Relaxed structures from a DFT study of these cases:
- C on O's site with added F near the interface of amorphous HfO2 on amorphous InGaZnO4
- C on O's site near the interface of amorphous HfO2 on amorphous InGaZnO4

They can include metastable forms and reference structures, such as a clean host or a free molecule. Learned potentials proposed many of the starting structures, and made any amorphous part.

A periodic cell (CGa20Hf40In20O159Zn20, charge +3, net moment 1 μB), relaxed in r2SCAN:
260
Lattice="11 0 0 0 11 0 0 0 26.3517" pbc="T T T"
O 7.865 1.098 0.094
O 6.039 8.455 0.083
In 1.694 9.366 0.234
O 4.396 5.714 0.438
O 5.194 0.126 0.494
O 3.425 8.331 0.647
Ga 0.849 4.376 0.687
In 9.563 2.157 0.891
O 10.362 5.63 0.877
Zn 5.212 2.048 0.958
O 0.189 7.991 1.142
Zn 6.975 7.548 1.53
O 7.635 9.81 1.546
O 7.191 5.492 1.582
In 4.848 9.612 1.836
In 1.893 1.087 1.912
In 9.694 9.537 1.873
O 0.744 10.327 1.893
O 0.713 2.863 1.962
O 1.825 5.411 1.963
Zn 7.232 0.618 2.107
In 3.595 6.684 2.102
O 3.651 2.232 2.2
Ga 8.981 5.548 2.22
O 8.741 7.473 2.347
O 6.481 2.451 2.468
Zn 6.048 4.302 2.55
Ga 0.645 6.813 2.505
O 9.191 3.714 2.614
O 9.164 0.979 2.739
O 5.341 7.766 2.728
Zn 2.933 3.874 2.826
O 3.237 10.534 2.842
O 2.006 7.855 3.158
O 4.532 5.006 3.456
O 5.877 10.865 3.518
Ga 1.692 9.667 3.576
Zn 4.312 1.057 3.699
O 10.453 5.961 3.656
Zn 8.086 2.531 3.768
In 0.067 3.858 3.763
O 10.267 9.301 3.953
O 1.213 0.648 4.111
O 1.98 4.019 4.527
O 7.654 5.868 4.471
In 9.057 7.608 4.519
In 10.166 0.39 4.59
In 5.78 6.991 4.6
Ga 6.791 10.281 4.98
O 3.733 6.888 5.107
O 7.163 8.519 5.086
O 10.197 2.636 5.188
O 7.003 2.982 5.338
O 8.22 0.407 5.425
O 3.802 1.798 5.436
O 2.156 9.511 5.44
In 3.606 4.818 5.502
Ga 7.259 4.707 5.838
In 2.055 0.678 6.059
Zn 5.486 2.097 6.17
Ga 3.084 8.131 6.23
O 5.617 5.444 6.309
O 5.996 0.06 6.55
O 9.844 7.591 6.486
O 10.974 10.731 6.503
Zn 0.383 8.82 6.655
Ga 10.629 3.083 6.907
O 4.741 8.521 7.065
Ga 7.758 0.945 7.154
O 8.306 4.911 7.344
O 10.947 4.816 7.413
O 1.772 7.563 7.389
O 3.033 4.545 7.476
O 0.993 1.956 7.584
Ga 9.642 6.176 7.581
Zn 5.625 6.875 7.657
Ga 4.849 10.22 7.719
O 9.207 2.155 7.774
O 3.11 10.825 7.752
Zn 1.56 5.746 7.895
O 6.53 2.194 7.992
In 10.431 0.386 8.395
O 8.377 10.702 8.407
O 7.311 7.113 8.62
In 7.951 3.54 8.874
O 0.599 9.581 8.918
Ga 3.835 4.584 9.126
Zn 1.882 2.241 9.211
O 4.646 6.235 9.266
O 10.251 6.737 9.318
In 7.767 8.982 9.251
Ga 2.358 10.036 9.255
O 5.455 10.727 9.45
Zn 5.433 1.693 9.497
O 3.833 2.79 9.551
O 3.594 8.781 9.838
O 2.305 5.481 10.02
Ga 10.955 8.334 10.109
O 6.423 4.241 10.172
O 2.339 0.487 10.372
O 10.416 0.958 10.36
O 9.258 3.884 10.465
In 6.389 6.407 10.528
Ga 3.138 7.104 10.54
Ga 9.674 5.658 10.726
O 9.331 9.047 10.697
O 6.494 8.58 10.878
Ga 4.946 9.572 10.873
O 1.337 2.881 10.963
O 1.431 7.906 11.13
In 9 0.364 11.604
In 3.263 2.074 11.638
Ga 1.677 4.572 11.637
O 8.229 6.365 11.588
Zn 0.902 0.448 11.715
C 5.479 1.499 11.754
Zn 6.996 3.455 11.825
O 0.011 5.321 11.923
O 4.542 6.809 11.861
O 3.423 4.116 12.154
In 10.058 3.21 12.413
O 8.136 2.12 12.545
In 8.615 8.318 12.627
O 4.408 9.663 12.601
O 0.164 9.839 12.554
O 5.786 0.961 12.76
Ga 4.48 5.327 12.944
Ga 1.039 8.239 12.999
O 7.978 10.36 12.998
O 10.715 1.373 13.133
O 2.52 0.956 13.236
O 6.164 4.536 13.198
Zn 5.499 8.318 13.421
O 1.999 6.596 13.451
O 10.378 7.452 13.486
O 1.032 3.795 13.565
Zn 7.767 5.737 13.812
O 7.137 7.535 13.78
O 9.367 4.542 13.961
Zn 3.311 10.287 14.11
Zn 10.361 10.541 14.114
Hf 0.183 5.661 14.194
Hf 1.364 2.042 14.534
Hf 7.339 0.852 14.58
O 1.886 8.851 14.642
O 4.257 5.528 14.766
O 5.6 2.237 15.091
O 4.656 8.28 15.196
Hf 2.975 7.114 15.278
Hf 5.645 4.204 15.44
O 8.904 10.788 15.356
O 0.624 0.261 15.51
O 8.339 2.281 15.63
O 7.329 5.157 15.715
O 6.075 10.792 15.7
O 2.807 2.593 15.827
O 1.606 5.629 15.824
O 10.967 2.722 15.893
O 10.134 5.945 15.937
O 3.313 10.741 15.994
Hf 9.161 4.173 16.22
Hf 4.503 1.242 16.546
Hf 9.896 1.093 16.563
Hf 1.303 9.711 16.747
Hf 5.817 8.976 16.751
O 7.508 8.026 16.895
O 2.384 7.857 17.102
O 10.79 8.229 17.099
O 5.337 4.242 17.35
Hf 1.765 3.341 17.52
Hf 0.56 6.376 17.461
O 10.88 4.289 17.637
O 5.058 7.352 17.817
O 10.495 10.579 17.8
O 5.849 1.439 18.026
O 8.292 4.561 17.973
Hf 6.756 6.065 18.142
Hf 9.027 8.732 18.126
O 3.463 2.249 18.243
O 9.31 1.967 18.264
O 2.264 10.272 18.33
O 2.1 5.135 18.547
O 5.107 9.882 18.476
O 7.973 10.398 18.522
O 1.02 1.987 18.698
Hf 3.547 8.477 19.009
Hf 5.212 3.186 19.166
O 8.111 7.161 19.177
Hf 9.838 3.756 19.319
O 10.579 6.099 19.308
Hf 9.684 0.396 19.635
Hf 6.319 0.234 19.734
Hf 2.56 0.83 19.702
O 5.854 5.261 19.69
O 1.657 7.762 19.658
O 9.973 8.93 19.954
O 6.843 2.48 20.157
O 4.558 1.268 20.358
Hf 1.385 5.76 20.386
O 8.647 4.765 20.547
O 0.527 0.143 20.605
O 4.275 7.57 20.62
O 3.01 9.909 20.589
O 9.716 2.173 20.728
O 0.427 4.03 20.733
O 4.15 3.827 20.782
O 8.114 0.157 20.895
Hf 9.253 6.687 20.912
Hf 0.788 9.104 21.03
O 2.27 1.985 21.39
O 5.98 9.928 21.421
Hf 4.672 5.715 21.584
Hf 7.508 3.546 21.723
O 0.163 7.023 21.734
O 7.896 7.843 21.833
Hf 0.382 2.225 21.874
O 2.551 5.941 21.988
Hf 4.182 9.24 22.245
Hf 4.12 2.341 22.326
O 6.514 5.221 22.275
Hf 7.899 9.786 22.386
O 2.077 8.692 22.588
O 10.059 9.558 22.565
O 4.033 0.237 22.834
O 6.156 2.428 22.88
O 8.963 5.681 22.859
O 5.076 7.414 23.069
O 8.727 2.896 23.202
O 4.151 4.297 23.204
O 0.608 0.817 23.46
O 0.423 3.401 23.509
Hf 7.249 6.755 23.54
Hf 1.536 6.971 23.454
O 8.511 0.141 24.024
O 7.251 8.789 24.105
O 3.26 2.129 24.298
Hf 9.716 4.412 24.293
Hf 10.395 10.424 24.368
O 3.953 9.287 24.487
O 6.115 0.327 24.585
Hf 7.326 2.001 24.559
O 0.096 6.026 24.593
O 2.953 6.359 24.712
O 5.872 5.876 24.849
Hf 4.122 0.255 24.863
O 0.608 8.64 24.885
Hf 1.207 2.073 25.006
Hf 4.004 4.366 25.172
O 8.465 6.401 25.261
Hf 4.579 7.457 25.278
O 8.252 3.622 25.546
O 5.575 3.096 25.725
Hf 7.28 10.052 25.79
O 10.8 0.805 25.935
O 10.736 3.354 25.905
Hf 10.152 7.28 25.856
O 9.299 9.267 25.915
O 2.258 3.709 26.014
O 2.387 0.412 26.129
Zn 6.93 4.899 26.123

A periodic cell (CGa20Hf40In20O159Zn20, charge +3, net moment 1 μB), relaxed in r2SCAN:
260
Lattice="11 0 0 0 11 0 0 0 26.3517" pbc="T T T"
O 7.85 1.085 0.1
O 6.003 8.434 0.119
In 1.678 9.363 0.244
O 4.368 5.717 0.407
O 5.179 0.115 0.49
O 3.4 8.316 0.65
Ga 0.834 4.345 0.73
In 9.559 2.124 0.915
O 10.349 5.602 0.854
Zn 5.197 2.043 0.98
O 0.186 7.962 1.166
O 7.181 5.474 1.582
Zn 6.937 7.525 1.583
O 7.62 9.784 1.558
In 4.841 9.586 1.835
In 1.902 1.071 1.925
In 9.682 9.505 1.897
O 0.749 10.303 1.92
O 0.701 2.825 1.984
O 1.805 5.365 2.037
Zn 7.232 0.599 2.103
In 3.594 6.637 2.095
O 3.645 2.232 2.24
Ga 8.98 5.521 2.196
O 8.726 7.437 2.352
O 6.504 2.419 2.459
O 9.205 3.696 2.611
Zn 6.109 4.264 2.616
Ga 0.654 6.811 2.551
O 9.188 0.93 2.731
O 5.291 7.741 2.788
O 3.251 10.521 2.861
Zn 2.995 3.878 2.954
O 2.038 7.828 3.19
O 4.591 4.981 3.484
O 5.866 10.847 3.482
Ga 1.73 9.639 3.601
Zn 4.319 1.052 3.72
O 10.446 5.935 3.667
Zn 8.14 2.483 3.767
In 0.093 3.849 3.78
O 10.232 9.244 3.969
O 1.252 0.577 4.142
O 7.604 5.819 4.499
In 9.007 7.555 4.541
In 10.196 0.331 4.593
O 1.992 3.935 4.63
In 5.673 6.852 4.646
Ga 6.797 10.199 4.904
O 7.101 8.431 5.063
O 10.212 2.577 5.158
O 3.639 6.591 5.219
O 7.045 2.946 5.298
O 8.228 0.332 5.357
O 3.813 1.858 5.471
O 2.166 9.407 5.482
In 3.608 4.535 5.766
Ga 7.295 4.65 5.873
In 2.063 0.605 6.092
Zn 5.567 2.011 6.12
Ga 2.998 7.931 6.221
O 5.623 5.281 6.417
O 5.976 10.989 6.427
O 9.838 7.526 6.511
O 10.991 10.713 6.524
Zn 0.366 8.779 6.71
Ga 10.671 2.995 6.88
O 4.707 8.336 6.974
Ga 7.86 0.842 7.099
O 0.165 4.705 7.34
O 8.458 4.799 7.308
O 1.737 7.4 7.436
Ga 9.861 6.022 7.511
Ga 4.842 10.063 7.52
O 1.054 1.895 7.59
O 9.265 2.071 7.754
Zn 5.56 6.725 7.761
O 3.165 10.804 7.776
O 6.626 2.096 7.896
O 3.22 4.256 7.882
Zn 1.756 5.607 8.143
O 8.478 10.56 8.297
In 10.503 0.381 8.473
O 7.284 6.946 8.655
Zn 2.263 2.716 8.806
O 0.624 9.487 8.819
In 7.939 3.473 8.852
In 7.973 8.784 9.11
Ga 2.372 9.955 9.226
O 5.632 10.48 9.17
O 10.389 6.576 9.279
Zn 5.628 1.383 9.376
O 4.697 6.189 9.474
O 4.122 2.477 9.677
Ga 4.302 4.375 9.734
O 3.651 8.692 9.72
Ga 0.096 8.181 10.028
O 2.264 5.532 10.08
O 6.314 4.172 10.173
O 10.085 0.924 10.432
O 9.268 3.841 10.361
Ga 5.134 9.361 10.548
O 2.145 0.058 10.617
Ga 3.177 7.083 10.572
O 9.48 8.844 10.573
O 1.629 2.746 10.7
Ga 9.771 5.579 10.721
In 6.502 6.402 10.662
O 6.711 8.551 10.842
In 8.171 0.622 11.148
O 1.532 7.973 11.163
In 3.236 1.6 11.491
Zn 0.496 0.265 11.573
Ga 1.82 4.363 11.551
O 8.351 6.264 11.638
O 3.759 4.289 11.765
O 0.095 5.034 11.879
O 4.605 7.123 11.944
Zn 6.678 3.527 12.003
C 5.028 0.455 12.208
In 9.932 3.135 12.321
O 4.927 10.121 12.255
O 7.992 2.28 12.57
In 8.996 8.546 12.61
O 0.064 9.717 12.7
O 8.256 10.593 12.936
O 5.808 1.026 12.966
Ga 4.167 5.634 13.016
O 10.969 1.529 13.094
Ga 1.177 8.225 13.067
O 6.083 4.895 13.169
O 2.282 6.609 13.449
O 10.598 7.254 13.354
Zn 5.752 8.358 13.382
O 2.753 0.815 13.47
O 1.556 3.839 13.466
Zn 7.965 5.887 13.683
O 7.474 7.764 13.721
O 9.543 4.504 13.922
Zn 10.312 10.836 14.018
Hf 0.42 5.56 14.119
Hf 7.431 0.976 14.533
Hf 1.535 2.079 14.465
Zn 3.255 10.236 14.499
O 4.55 8.638 14.824
O 1.828 8.827 14.824
O 4.299 5.69 14.869
O 5.769 2.416 15.09
Hf 5.764 4.379 15.322
O 8.998 10.949 15.389
O 0.72 0.319 15.576
O 8.492 2.409 15.588
O 7.466 5.31 15.592
Hf 3.091 7.232 15.616
O 6.254 10.93 15.713
O 2.927 2.654 15.831
O 0.148 2.857 15.802
O 10.247 5.994 15.784
O 1.699 5.662 15.871
Hf 9.234 4.273 16.108
O 3.754 10.731 16.303
Hf 4.614 1.479 16.542
Hf 10.011 1.26 16.569
Hf 5.546 9.28 16.729
Hf 0.926 9.682 16.846
O 7.116 8.045 17.096
O 10.436 8.224 17.141
O 1.954 7.891 17.237
O 5.482 4.358 17.273
O 4.375 7.649 17.262
Hf 1.786 3.457 17.436
Hf 0.422 6.418 17.426
O 10.838 4.338 17.597
O 10.339 10.648 17.808
O 8.323 4.689 17.897
O 5.836 1.533 18.078
Hf 6.852 6.06 18.053
Hf 8.788 8.801 18.209
O 9.277 2.038 18.266
O 3.469 2.434 18.261
O 2.071 10.314 18.305
O 1.004 2.037 18.538
O 2.036 5.226 18.553
O 5.061 9.868 18.623
O 7.823 10.506 18.602
Hf 3.309 8.606 18.998
Hf 5.207 3.329 19.16
O 8.083 7.174 19.223
Hf 9.818 3.808 19.303
O 10.515 6.125 19.318
Hf 2.49 0.93 19.649
O 5.749 5.44 19.568
Hf 9.547 0.462 19.659
Hf 6.223 0.286 19.814
O 1.515 7.868 19.775
O 9.846 9.099 19.958
O 6.78 2.594 20.205
O 4.486 1.335 20.364
Hf 1.323 5.827 20.376
O 8.548 4.781 20.469
O 4.164 7.654 20.543
O 0.423 0.261 20.597
O 2.905 10.029 20.583
O 9.635 2.253 20.742
O 0.376 4.07 20.723
O 4.135 3.913 20.767
Hf 9.198 6.646 20.942
O 8.023 0.242 20.984
Hf 0.647 9.218 21.094
O 2.211 2.056 21.351
Hf 4.612 5.815 21.541
O 5.928 9.942 21.47
Hf 7.519 3.591 21.782
O 0.063 7.04 21.773
Hf 0.319 2.254 21.879
O 7.899 7.85 21.874
O 2.5 5.999 21.975
O 6.448 5.27 22.208
Hf 4.093 9.289 22.225
Hf 4.08 2.4 22.303
Hf 7.839 9.801 22.421
O 2 8.748 22.591
O 10.032 9.585 22.578
O 3.98 0.279 22.829
O 8.863 5.552 22.826
O 6.12 2.483 22.906
O 5.005 7.438 23.027
O 4.089 4.339 23.184
O 8.717 2.853 23.259
Hf 1.483 7.007 23.448
O 0.566 0.829 23.459
O 0.392 3.414 23.526
Hf 7.2 6.743 23.537
O 8.475 0.108 24.056
O 7.176 8.776 24.123
O 3.227 2.167 24.292
Hf 9.674 4.408 24.344
Hf 10.364 10.429 24.402
O 3.916 9.312 24.479
O 6.089 0.327 24.577
Hf 7.289 2.008 24.583
O 0.046 6.038 24.57
O 2.905 6.389 24.708
O 5.828 5.884 24.826
Hf 4.098 0.282 24.856
O 0.576 8.643 24.906
Hf 1.179 2.079 25.003
Hf 3.95 4.369 25.15
O 8.456 6.394 25.217
Hf 4.537 7.474 25.265
O 8.192 3.639 25.572
O 5.524 3.099 25.736
Hf 7.243 10.041 25.806
O 10.791 0.782 25.948
O 10.704 3.328 25.927
Hf 10.13 7.271 25.869
O 9.267 9.248 25.928
O 2.216 3.72 26.015
O 2.375 0.423 26.138
Zn 6.827 4.882 26.141

A periodic cell (CGa20Hf40In20O159Zn20, charge +4), relaxed in r2SCAN:
260
Lattice="11 0 0 0 11 0 0 0 26.3517" pbc="T T T"
O 7.856 1.112 0.084
O 5.998 8.476 0.114
In 1.651 9.372 0.284
O 5.148 0.155 0.542
O 4.378 5.76 0.452
Ga 0.754 4.397 0.731
O 3.388 8.334 0.69
O 10.276 5.65 0.887
Zn 5.148 2.099 0.989
In 9.531 2.152 0.956
O 0.14 8.009 1.161
O 7.612 9.829 1.547
O 7.166 5.553 1.584
Zn 6.952 7.616 1.604
In 4.797 9.623 1.876
In 9.663 9.566 1.93
O 0.698 10.349 1.917
In 1.847 1.091 1.967
O 0.662 2.869 1.997
O 1.78 5.432 1.965
Zn 7.172 0.638 2.063
O 3.608 2.221 2.233
In 3.582 6.676 2.19
Ga 8.933 5.576 2.279
O 6.511 2.495 2.356
O 8.736 7.519 2.378
Zn 6.047 4.326 2.54
Ga 0.616 6.83 2.518
O 9.177 3.732 2.641
O 9.125 0.967 2.795
Zn 2.868 3.873 2.816
O 5.319 7.791 2.788
O 3.191 10.521 2.89
O 1.97 7.871 3.166
O 4.491 4.943 3.407
O 5.867 10.912 3.503
Ga 1.623 9.659 3.639
Zn 4.247 1.038 3.737
Zn 8.058 2.516 3.712
O 10.432 5.968 3.667
In 0.034 3.867 3.827
O 10.32 9.324 3.987
O 1.21 0.632 4.168
O 7.659 5.882 4.446
O 1.956 4.015 4.536
In 9.1 7.616 4.558
In 10.173 0.413 4.67
In 5.785 7.036 4.685
Ga 6.842 10.3 4.915
O 3.696 6.793 5.008
O 7.212 8.543 5.045
O 6.922 2.973 5.182
O 10.222 2.619 5.263
O 8.273 0.328 5.541
O 3.779 1.817 5.465
In 3.649 4.723 5.48
O 2.156 9.449 5.49
Ga 7.269 4.652 5.762
In 2.044 0.678 6.119
Zn 5.53 2.026 6.101
Ga 3.069 7.992 6.188
O 5.649 5.416 6.277
O 5.991 0.017 6.447
O 9.956 7.551 6.474
O 0.001 10.718 6.582
Zn 0.452 8.794 6.712
O 4.803 8.327 6.945
Ga 10.585 3.094 6.996
O 8.403 4.66 7.201
Ga 7.778 0.812 7.267
O 3.096 4.517 7.465
O 10.907 4.82 7.511
O 1.846 7.509 7.464
Ga 4.853 10.052 7.499
Ga 9.496 6.176 7.59
O 1.004 1.966 7.687
Zn 5.804 6.749 7.731
O 3.171 10.797 7.732
O 9.216 2.055 7.845
O 6.554 2.137 7.911
Zn 1.56 5.67 7.883
O 7.714 6.957 8.173
In 10.514 0.406 8.483
O 8.382 10.669 8.683
In 7.94 3.499 8.87
O 0.688 9.593 8.974
Ga 3.936 4.541 9.095
In 8.107 8.655 9.137
O 5.543 10.562 9.132
Zn 5.255 1.504 9.167
Zn 2.006 2.186 9.278
O 4.841 6.141 9.309
O 10.293 6.76 9.335
Ga 2.46 10.043 9.275
O 3.905 2.761 9.608
O 3.668 8.747 9.829
O 2.396 5.394 9.981
Ga 0.11 8.286 10.142
O 6.499 4.124 10.237
O 2.401 0.461 10.414
O 9.352 3.836 10.4
O 10.283 0.993 10.464
Ga 3.193 7.05 10.458
Ga 5.25 9.375 10.518
O 6.649 8.275 10.603
Ga 9.783 5.601 10.704
O 9.48 9.026 10.702
O 6.293 1.166 11.043
In 6.323 6.128 10.991
In 8.518 0.278 11.143
O 1.482 2.74 11.082
O 1.558 7.819 11.148
Zn 0.835 0.464 11.598
Ga 1.784 4.47 11.599
O 8.366 6.335 11.595
C 5.25 0.786 11.688
O 4.493 6.865 11.814
In 3.438 2.043 11.863
Zn 6.919 3.271 11.919
O 0.121 5.201 11.898
O 5.079 10.56 12.002
O 3.537 4.184 12.247
In 10.076 3.069 12.294
O 8.16 1.978 12.599
In 8.851 8.303 12.621
O 0.479 9.822 12.579
O 8.041 10.297 12.849
O 6.29 4.676 13.075
Ga 3.901 5.763 13.147
Ga 1.268 8.234 13.075
O 10.936 1.408 13.165
O 10.604 7.405 13.425
O 2.778 0.885 13.546
O 2.209 6.594 13.462
O 1.244 3.819 13.625
Zn 7.963 5.668 13.719
O 7.441 7.487 13.816
O 9.492 4.419 13.909
Zn 10.576 10.599 14.016
Hf 0.342 5.614 14.158
O 4.255 8.497 14.31
Zn 6.12 8.633 14.313
Hf 7.539 0.789 14.404
Hf 1.411 2.035 14.524
Zn 3.389 10.248 14.473
O 5.738 2.081 14.774
O 4.407 5.669 14.912
O 1.787 8.836 14.964
Hf 5.761 4.149 15.106
O 9.131 10.805 15.219
O 6.495 10.325 15.272
O 8.376 2.217 15.64
Hf 3.19 7.32 15.642
O 0.741 0.263 15.663
O 7.361 5.112 15.739
O 1.673 5.779 15.807
O 10.155 5.885 15.819
O 2.777 2.621 15.904
O 10.971 2.707 15.853
Hf 9.278 4.077 16.113
O 4.119 10.718 16.24
Hf 4.541 1.626 16.517
Hf 9.934 1.102 16.558
O 5.233 3.641 16.934
Hf 0.963 9.585 16.868
O 7.195 8.009 17.042
O 4.48 7.999 17.13
O 10.481 8.14 17.117
Hf 5.831 9.595 17.15
O 2.032 7.817 17.327
Hf 0.449 6.334 17.401
Hf 1.802 3.374 17.576
O 10.916 4.269 17.578
Hf 7.132 6.008 17.837
O 10.291 10.536 17.831
O 8.486 4.549 17.906
O 5.773 1.184 18.001
Hf 8.854 8.753 18.202
O 9.315 1.944 18.29
O 2.167 10.309 18.26
O 3.443 2.303 18.353
O 7.537 10.279 18.381
O 2.079 5.17 18.518
O 0.975 2.021 18.732
O 5.86 5.176 18.987
Hf 3.301 8.511 18.977
O 4.995 9.757 18.995
Hf 5.243 3.239 19.099
O 8.208 7.083 19.166
Hf 9.951 3.748 19.331
O 10.61 6.064 19.337
Hf 9.705 0.437 19.703
Hf 2.525 0.838 19.708
O 1.394 7.959 19.744
Hf 6.212 0.249 19.907
O 9.812 9.165 19.976
O 6.808 2.509 20.148
O 3.718 6.94 20.198
Hf 1.487 5.946 20.346
O 4.511 1.282 20.438
O 8.632 4.701 20.481
O 0.524 0.209 20.631
O 0.486 4.114 20.743
O 2.926 9.908 20.658
O 9.742 2.205 20.776
O 4.298 3.909 20.768
O 8.073 0.146 20.861
Hf 9.253 6.584 20.939
Hf 0.653 9.189 21.172
O 2.272 2.053 21.378
O 5.931 9.972 21.599
Hf 7.458 3.605 21.733
Hf 4.43 5.755 21.756
O 0.07 7.084 21.786
O 7.931 7.842 21.825
Hf 0.4 2.348 21.905
O 6.41 5.319 22.097
O 2.352 5.849 22.158
Hf 4.086 2.401 22.339
Hf 4.054 9.425 22.384
Hf 7.882 9.784 22.406
O 10.045 9.598 22.607
O 2.016 8.722 22.665
O 8.834 5.589 22.823
O 3.956 0.341 22.922
O 6.105 2.485 22.887
O 4.9 7.5 22.918
O 8.658 2.906 23.228
O 4.056 4.317 23.248
O 0.567 0.87 23.488
Hf 7.178 6.771 23.478
Hf 1.422 6.999 23.527
O 0.366 3.457 23.567
O 8.452 0.127 24.028
O 7.149 8.781 24.085
O 3.191 2.192 24.349
Hf 9.623 4.425 24.343
Hf 10.349 10.47 24.424
O 6.062 0.37 24.623
Hf 7.261 2.045 24.588
O 10.98 6.055 24.622
O 3.907 9.375 24.56
O 5.77 5.946 24.775
O 2.884 6.421 24.765
O 0.539 8.668 24.938
Hf 4.076 0.36 24.974
Hf 1.145 2.105 25.045
Hf 3.914 4.4 25.234
O 8.386 6.423 25.203
Hf 4.506 7.515 25.336
O 8.128 3.687 25.552
O 5.474 3.113 25.724
Hf 7.233 10.065 25.789
O 10.641 3.362 25.944
Hf 10.059 7.31 25.896
O 9.225 9.279 25.906
O 10.755 0.816 25.973
O 2.173 3.756 26.057
Zn 6.865 5.039 26.11
O 2.335 0.446 26.187
